Simulation summary

gaseous ReCp(CO)2(SMe2) by PBE0-D3(BJ) => shortest Re-C distance (centre to ligand) 1.890 Å, longest Re-C distance (centre to ligand) 2.309 Å, Re-S distance (centre to ligand) 2.356 Å, intrinsic atomic orbital charge on the central Re 0.45 e, Bader charge on the central Re 1.10 e